DFT results

TiCr2O4 (Fddd), neutral chromium antisite on the titanium site (Cr_Ti), 28-atom simulation cell, with respect to the elemental phases; r²SCAN+rVV10 (remark: doubtful: it relaxed to a cell whose proportions differ from the given one's by over 8%); formation energy E_f: 3.70 eV
Ta4CN3(11-20) surface (P-6m2), 4.4 Å thick layer; vdW-DF2 (remark: doubtful: it includes the strain energy of another functional's geometry); specific surface energy: 2.68 J/m^2
AlZnMg6 (P-6m2); r²SCAN; lattice parameter a: 6.162 Å; unit cell dimension c: 4.899 Å
ZnHgTe2 (Cm); Stillinger-Weber (force field); cell volume per atom: 30.9 Å3/atom
SrIn2Bi, (100) film, about 10 Å thick (on the ordered crystal's own axes); GGA-PBEsol; lattice parameter a: 6.636 Å; b-axis length: 7.582 Å; average nearest-neighbor distance ⟨dNN⟩: 3.160 Å; vertical distance between the top and bottom atoms: 7.482 Å
SnCd4Se5 (C2/m), zinc dopant on a cadmium site (Zn_Cd) (site 1 of 2), 1 in every 12 substituted; r²SCAN+rVV10; density of states N(E) averaged over approximately EF ± 0.4 eV: 0.098 states/eV per atom
W (Im-3m), Re substituting for W, 1 in 32; GGA-PBEsol; energy of substitution: 0.20 eV
Fe4Co2SiGe (P-4m2); HSE; magnetization M: 1.67 μB per atom